trigonal ZrHf2S6 (No. 162) by r²SCAN+D3(BJ) -> electron effective mass 0.64 m_e
orthorhombic LaPd4Al (No. 65), neutral point defect La_i, 36-atom cell, μ_i = μ_i(pure element) by r²SCAN+SOC (remark: doubtful: it includes the strain energy of another functional's geometry) -> formation energy 2.10 eV
trigonal ordered Zr0.25Ti0.75Zn2 (No. 156), neutral point defect Vac_Ti (next to 4 Ti and 12 Zn), 36-atom supercell by HSE06 -> density of states within about 0.4 eV of the Fermi level 0.353 states/eV per atom, spin polarisation near the Fermi level -5.67 %, net spin moment of the cell 14.9 μB, largest spin moment on one atom 1.579 μB
MgY2S4 (Cmc21), neutral Y vacancy (6-fold site), 28-atom cell, from the pure elements by LDA (remark: doubtful: it includes the strain energy of another functional's geometry) -> formation energy 9.20 eV
monoclinic Mg2HfTi3O10 (No. 8) by r²SCAN-L (remark: doubtful: it includes the strain energy of another functional's geometry) -> energy of mixing from MgTi2O5 and MgHf2O5 in the Cmcm structure 12.32 meV/atom
tetragonal InGa2AlAs4 (No. 111), point defect Mg_In, substituted fraction x = 1/4 by SCAN+rVV10 (remark: doubtful: it includes the strain energy of another functional's geometry) -> substitution energy 0.12 eV
Ag2WSe4, sheet by BEEF-vdW -> ionization potential 5.37 eV
cubic NaHgPbSb (No. 216), point defect Bi_Pb, 25% Bi doping by PBEsol (remark: doubtful: the moment doesn't fit the electron count, so bands are partly filled on this k-mesh) -> net spin moment of the cell 0.769 μB, largest spin moment on one atom 0.058 μB